DFT results

CdI2-type SiS2 (P-3m1), +1.2% shear strain between [11-20] and [0001] by r2SCAN+rVV10 → energy relative to the unstrained cell 0.083 meV/atom, shear stress 0.117 GPa
BiCaAsO6 (P312, trigonal), (11-20) biaxial strain, ε = -1% by PBEsol → energy relative to the unstrained cell 1.330 meV/atom, mean in-plane stress, positive in tension -1.647 GPa
GaInCdSe2Te2 (C2, monoclinic), +2.4% strain along the [001] axis, no transverse cell relaxation by r2SCAN+SOC → energy relative to the unstrained cell 2.474 meV/atom, uniaxial stress, positive in tension 1.032 GPa
Sn2CaSb (P4/mmm, tetragonal), (001) biaxial strain, ε∥ = -4.5%, ε⊥ = 0 by PET-OMat-S (machine-learned potential) → energy relative to the unstrained cell 36.41 meV/atom, mean in-plane stress, positive in tension -5.181 GPa
In5NP4 (R3m), -1.5% uniaxial strain along [0001] by r2SCAN → energy relative to the unstrained cell 2.072 meV/atom, uniaxial stress, positive in tension -1.860 GPa
α-strontium metasilicate (C2/c, monoclinic), (001) biaxial strain, ε = +2.4% by MACE-MPA-0 (machine-learned potential) → energy relative to the unstrained cell 5.640 meV/atom, mean in-plane stress, positive in tension 2.351 GPa
Zn2Pd2MgBa (P-3m1, trigonal), (11-20) biaxial strain, ε = +0.5% by PET-OMat-S (machine-learned potential) → energy relative to the unstrained cell 0.273 meV/atom, mean in-plane stress, positive in tension 0.381 GPa
Mg5Se2Te3 (I-4m2, tetragonal), +1.6% strain along the [001] axis, no transverse cell relaxation by optB88-vdW → energy relative to the unstrained cell 1.110 meV/atom, uniaxial stress, positive in tension 0.756 GPa